Calculated properties

Crystal & System & Functional & Remark & Result \\
\hline
organosilicate glass (SiCOH) in porous form (methyl:Si = 2:3, cell formula Si$_{27}$C$_{18}$O$_{45}$H$_{54}$) & reaction Si-O + NH3 → Si-NH2 + H-O of one molecule with one Si-O bond, at one 1.63 Å bond picked for a low product, with the attacked Si bonded to 3 O and 1 C, and the leaving O to 2 Si at an angle of 138° to the bond & rev-vdW-DF2 on r²SCAN+rVV10 geometries & the same calculation in r2SCAN+rVV10 missed its lab check on reaction energies; the glass is a bond-switching model & reaction energy relative to the gas-phase molecule and the pristine glass (negative = exothermic) 0.13 eV \\
amorphous Si3N4 with 4.3 NH2 and 4.3 NH per nm² & reaction N-H* + MoO2Cl2 → N-MoO2Cl* + HCl at a full inhibitor layer of benzoic acid (bound by PhCOOH + NH2* → C7H5O2* + NH3; 4.3 per nm²), 1.16 nm² cell & rev-vdW-DF2//r²SCAN+rVV10 & not checked against measurements; its edge-sharing tetrahedra may be unusually reactive; one patch of a glass that a learned potential made; the slab has a lower form & reaction energy from the separated reactants to the separated products 1.73 eV \\
the reaction Zn(hfac)* → Zn* + hfac* on Rh(111) & hfac: hexafluoroacetylacetonate & optB88-vdW//rev-vdW-DF2 & this method puts whole depositions too far uphill & ΔE of reaction with adsorbates at infinite separation 0.08 eV \\
reaction Al(C$_{2}$H$_{5}$)$_{3}$F* → Al(C$_{2}$H$_{5}$)$_{2}$F* + C$_{2}$H$_{5}$* on Al-terminated γ-TiAl(110) & - & r²SCAN+rVV10//rev-vdW-DF2 & this method puts whole depositions too far uphill; the slab's lower magnetic state isn't used & ΔE of reaction with adsorbates at infinite separation -0.40 eV \\
the reaction CH3C(O)CHC(CH2)O* → CH3CCHC(CH2)O* + O* on Co/Si-terminated CoSi(100) & - & optB88-vdW//rev-vdW-DF2 & not checked against measurements & ΔE of reaction with adsorbates at infinite separation 0.05 eV \\
loss of one H atom from adsorbed CH$_{3}$C(C)O to the Ru(10$\bar{1}$5) surface, leaving CH$_{2}$C(C)O* and H* & - & rev-vdW-DF2 & not checked against measurements & ΔE of reaction with adsorbates at infinite separation -0.35 eV \\
amorphous SiO2 with 4.1 OH per nm² & reaction OH* + EtOH → OEt* + H2O (EtOH = ethanol), 1.45 nm² cell & rev-vdW-DF2//r²SCAN+rVV10 & not checked against measurements; one patch of a glass that a learned potential made; the slab has a lower form & reaction energy from the separated reactants to the separated products -0.16 eV \\
reaction Cu(CF3C(O)CC(CF3)O)(hfac)* → Cu(hfac)* + CF3C(O)CC(CF3)O* on Cu(111) & hfac: hexafluoroacetylacetonate & rev-vdW-DF2 & this method puts whole depositions too far uphill & ΔE of reaction with adsorbates at infinite separation 0.06 eV \\